compound; system; functional; remark; result
extra H atom at an interstitial site near the amorphous SiO₂/amorphous InGaZnO₄ interface; 0.3 Å inside a-SiO₂ from interface 2, coordinated by 1 O (q = +1) or by 1 In and 1 Zn (q = -1); hybrid DFT (HSE06); "one site in one model; its depth differs with its charge"; "net spin magnetic moment in charge state +1 0.00 μB; d_min of the H atom (bond to O, q = +1) 0.986 Å; partial charge of the hydrogen atom from intrinsic atomic orbitals, charge state +1 0.39 e"
O dangling bond (backed by one Si) with added H near the interface of SiO2 on Si(001) (model 4); z = 3.1 Å into amorphous SiO₂, with z = 0 at interface 2; hybrid DFT (HSE06); one site in one model; net spin magnetic moment in charge state 0 0.00 μB
a Si dangling bond (backed by one Ge, one O and one Si) with added F near the interface of HfO2/SiO2 on Si0.75Ge0.25(001) strained to Si; 0.6 Å into the Si0.75Ge0.25 from interface 1, the upper (001) face of Si0.75Ge0.25 against SiO2; hybrid DFT (HSE06); one site in one model; "net spin magnetic moment in charge state 0 0.00 μB; d_min of the F atom (bond to Si, q = 0) 1.601 Å; partial charge of the fluorine atom from intrinsic atomic orbitals, charge state 0 -0.54 e"
extra H atom at an interstitial site near the amorphous HfO₂/amorphous InGaZn₄O₇ interface; 2.7 Å inside a-HfO₂ from interface 1, coordinated by 1 O (q = +1) or by 1 Ga and 1 Zn (q = -1); hybrid DFT (HSE06); one site in one model; "net spin magnetic moment in charge state 0 1 μB; d_min of the H atom (bond to Hf, q = 0) 2.419 Å; partial charge of the hydrogen atom from intrinsic atomic orbitals, charge state 0 0.03 e; largest atomic Hirshfeld spin population, on H, charge state 0 0.58 μB"
a Si dangling bond (backed by three Si) near the interface of Al-doped HfO2/SiO2 on Si(001); 0.7 Å into the Si from interface 4, the lower (001) face of Si against SiO2; hybrid DFT (HSE06); one site in one model; "net spin magnetic moment in charge state 0 1 μB; d_min of the Si atom (bond to Si, q = 0) 2.315 Å; partial charge of the silicon atom from intrinsic atomic orbitals, charge state 0 -0.04 e; largest atomic Hirshfeld spin population, on Si, charge state 0 0.55 μB"
an N vacancy near the interface of Si3N4 on the polar faces of GaN; 4.0 Å into the amorphous Si3N4 from interface 2, the N face, (000-1), of GaN against Si3N4, at a site bonded to 3 Si; hybrid DFT (HSE06); one site in one model; "net spin magnetic moment in charge state +2 1 μB; d(Si–Si), shortest across the vacancy in the +2 charge state 3.03 Å; largest atomic Hirshfeld spin population, on Si, charge state +2 0.48 μB"
near-interfacial V_O in an amorphous HfO₂/Al₂O₃ bilayer, both layers amorphous; z = 4.2 Å into a-Al₂O₃ (z = 0 at interface 2), bonding neighbors: 3 Al; hybrid DFT (HSE06); one site in one model; "net spin magnetic moment in charge state +1 1 μB; d(Al–Al), shortest across the vacancy in the +1 charge state 2.74 Å; largest atomic Hirshfeld spin population, on Al, charge state +1 0.25 μB"
single oxygen vacancy flanked by 2 N that substitute for 2 O, near the interface of amorphous HfO₂ on amorphous In₂O₃; z = 5.4 Å into amorphous HfO₂, with z = 0 at interface 1; hybrid DFT (HSE06); one site in one model; "net spin magnetic moment in charge state +1 1 μB; largest atomic Hirshfeld spin population, on N, charge state +1 0.39 μB"
extra O atom at an interstitial site near the amorphous Al₂O₃/amorphous InGaZnO₄ interface; 0.5 Å inside a-InGaZnO₄ from interface 1, coordinated by 1 O (q = +2) or by 2 Ga and 1 Zn (q = -2); hybrid DFT (HSE06); "one site in one model; the defect moves or rebonds away from this site"; "net spin magnetic moment in charge state -1 1 μB; d_min of the O atom (bond to Ga, q = -1) 1.801 Å; partial charge of the oxygen atom from intrinsic atomic orbitals, charge state -1 -0.94 e; largest atomic Hirshfeld spin population, on O, charge state -1 0.86 μB"
an In vacancy with added H near the interface of amorphous Al2O3 on amorphous In3GaZn2O8; 2.3 Å into the amorphous In3GaZn2O8 from interface 1; hybrid DFT (HSE06); one site in one model; "net spin magnetic moment in charge state 0 0.00 μB; d_min of the H atom (bond to O, q = 0) 0.987 Å; partial charge of the hydrogen atom from intrinsic atomic orbitals, charge state 0 0.37 e"
an O vacancy near the interface of nitrided SiO2 on the polar faces of 4H-SiC; 4.3 Å into the amorphous SiO2 from interface 2, the C face, (000-1), of 4H-SiC against nitrided SiO2, at a site bonded to 2 Si; hybrid DFT (HSE06); one site in one model; "net spin magnetic moment in charge state 0 0.00 μB; d(Si–Si), shortest across the vacancy in the 0 charge state 2.48 Å"
N dangling bond (backed by three Ga) near the interface of Al₂O₃ on Al₀.₂₅Ga₀.₇₅N(0001); 1.2 Å deep in Al₀.₂₅Ga₀.₇₅N, interface 2, N-face (000-1) Al₀.₂₅Ga₀.₇₅N/Al₂O₃; hybrid DFT (HSE06); one site in one model; "net spin magnetic moment in charge state 0 1 μB; d_min of the N atom (bond to Ga, q = 0) 1.941 Å; partial charge of the nitrogen atom from intrinsic atomic orbitals, charge state 0 -0.57 e; largest atomic Hirshfeld spin population, on N, charge state 0 0.77 μB"
V_O with added S near the a-HfO₂/a-InGa₃Zn₂O₈ interface; z = 0.7 Å into amorphous InGa₃Zn₂O₈, with z = 0 at interface 1; hybrid DFT (HSE06); one site in one model; "net spin magnetic moment in charge state 0 0.00 μB; d_min of the S atom (bond to Zn, q = 0) 2.223 Å; partial charge of the sulfur atom from intrinsic atomic orbitals, charge state 0 -0.63 e"
O vacancy near the interface of the (001) face of monoclinic ZrO₂ on amorphous SiO₂; 1.5 Å into monoclinic ZrO₂ from interface 1, site bonded to 3 Zr; hybrid DFT (HSE06); one site in one model; "net spin magnetic moment in charge state -1 1 μB; d(Zr–Zr), shortest across the vacancy in the -1 charge state 3.34 Å; largest atomic Hirshfeld spin population, on Zr, charge state -1 0.72 μB"
missing O atom near the interface of an Al₂O₃ film on GaN(0001); Al₂O₃/GaN interface #1 (Ga-polar, (0001)), 3.1 Å on the amorphous Al₂O₃ side, bonded to 3 Al; hybrid DFT (HSE06); one site in one model; "net spin magnetic moment in charge state 0 0.00 μB; d(Al–Al), shortest across the vacancy in the 0 charge state 2.93 Å"
O vacancy with added 2 H near the interface of Si4O5N2 on Si(001); z = 0.3 Å into amorphous Si₄O₅N₂, with z = 0 at interface 1; hybrid DFT (HSE06); "one site in one model; the passivant doesn't stay bonded at the defect"; "net spin magnetic moment in charge state +1 1 μB; largest atomic Hirshfeld spin population, on Si, charge state +1 0.46 μB"